Simulation summary

Q: What does r2SCAN give for orthorhombic magnesium hafnium nitride MgHf3N (space group Cmcm)?
A: The mean density of states in a window of roughly ±0.2 eV centred on EF is 0.547 states/eV per atom.

Q: What does r2SCAN give for P substituting for O (site 2 of 2) in SrZrO3 (space group Pnma) (1 in 24)?
A: The net spin magnetic moment per cell is 1 μ_B and the largest on-site spin moment is 0.485 μ_B.

Task: estimate the MACE-MPA-0 (machine-learned potential) result for orthorhombic intermetallic V2Pt3Pd (space group Cmmm).
Answer: formation energy per atom -0.45 eV/atom

Q: What does PET-OMAD-S (machine-learned potential) give for an As dopant on a Cd site in tetragonal copper cadmium tin telluride Cu2CdSnTe4 (space group I-42m) (1 in 4)?
A: The ΔE_sub is 1.75 eV.

Q: What does r2SCAN give for the (110) face of orthorhombic La4SbSe2S (space group Imma) (6.1 Å film)?
A: The work function Φ is 2.81 eV.

Q: What does MS-B86bl give for tetragonal potassium lanthanum rhenium nitride K2LaReN4 (space group I-4)?
A: The harmonic average of the effective mass of holes over crystal directions is 2.505 m0.

Task: estimate the DD-r2SCANH result for a Cl dopant on a F site (site 1 of 3) in monoclinic nickel bismuth fluoride NiBiF5 (space group C2/c) (1 in 20) (remark: not the ground state).
Answer: calculated widest DOS gap near the Fermi level EF 6.438 eV, calculated electronic gap between occupied and empty levels 6.438 eV, net spin magnetic moment per cell 8 μ_B and largest on-site spin moment 1.836 μ_B

Q: What does HSE06 give for the (10-10) face of hexagonal yttrium aluminum silicide YAlSi (space group P-62m) (18.1 Å film)?
A: The mean density of states in a window of roughly ±0.2 eV centred on EF is 0.387 states/eV per atom.

Q: What does PBEsol give for tetragonal intermetallic Ti2Ni2CuAl5 (space group P4/mbm)?
A: The V/N is 14.1 Å³/atom.

Task: estimate the HSE06 result for the (100) face of tetragonal Ti3CN2 (space group P4/nmm) (7.5 Å film).
Answer: calculated bandgap 0.00 eV

Task: estimate the HSE12s result for the (100) face of tetragonal intermetallic Cu5Zn2Al (space group I4/mmm) (3.7 Å film).
Answer: calculated bandgap 0.00 eV

Task: estimate the HSE06 result for a neutral In-on-Ir antisite (9-fold site) in tetragonal intermetallic Ir5In2Sn5 (space group I4mm) (36-atom cell).
Answer: mean density of states in a window of roughly ±0.4 eV centred on EF 0.289 states/eV per atom

Task: estimate the LAK result for a Cl dopant on a F site in cubic thallium hexafluorogermanate (space group Fm-3m) (1 in 24) (remark: doubtful: it includes the strain energy of another functional's geometry).
Answer: ΔE_sub 2.19 eV

Q: What does HSE06 give for an isolated sheet of ZrTeHI?
A: The calculated widest DOS gap near the Fermi level EF is 2.332 eV and the calculated electronic gap between occupied and empty levels is 2.332 eV.

Q: What does r2SCAN give for the (100) face of tetragonal intermetallic Pd3Sn (space group I4/mmm) (8.1 Å film)?
A: The mean density of states in a window of roughly ±0.2 eV centred on EF is 0.447 states/eV per atom.

Task: estimate the BEEF-vdW result for the (001) face of orthorhombic intermetallic PdAg2 (space group Pnma) (9.1 Å film) (remark: doubtful).
Answer: work function Φ 4.73 eV

Q: What does PBEsol give for the (100) face of tetragonal gold indium tin antimonide Au4In2SnSb (space group I4/mmm) (11.2 Å film)?
A: The work function Φ is 4.32 eV.

Task: estimate the LDA result for the (100) face of orthorhombic cadmium zinc sulfide CdZn4S5 (space group Imm2) (3.8 Å film).
Answer: conduction band minimum below the vacuum level 3.64 eV

Q: What does PBEsol give for the (10-11) face of rhombohedral iron rhodium silicide FeRh4Si2 (space group R-3m) (6.9 Å film)?
A: The average nearest-neighbor distance is 2.380 Å, the slab thickness d between the centres of the outermost atoms is 5.881 Å and the minimum interatomic distance is 2.349 Å.

Q: What does r2SCAN give for BaGa2Se4 (space group Cccm)?
A: The a-axis length is 6.299 Å, the unit-cell edge length b is 11.40 Å and the c-axis lattice parameter is 11.46 Å.

Q: What does HSEsol give for the (101) face of tetragonal intermetallic Y4ScAg5 (space group P4/mmm) (10.3 Å film)?
A: The work function Φ is 3.52 eV.

Q: What does r2SCAN give for Pt substituting for Pd (site 3 of 4) in Pd2BiO4 (space group P-1) (1 in 8)?
A: The a-axis length is 5.706 Å, the unit-cell edge length b is 6.112 Å, the c-axis lattice parameter is 6.430 Å, the ⟨d⟩ from the doped site to its 4 NNs is 2.014 Å and the change in average atomic volume is -0.013 %.

Task: estimate the r2SCAN result for Sn substituting for Ga (5-fold site) in SrPtCuGa2 (space group Cmme) (1 in 12).
Answer: mean density of states in a window of roughly ±0.4 eV centred on EF 0.449 states/eV per atom

Q: What does WC give for a Pt dopant on a Cu site in tetragonal CdCu2GeTe4 (space group I-42m) (1 in 8)?
A: The calculated electronic gap between occupied and empty levels is 0.000 eV.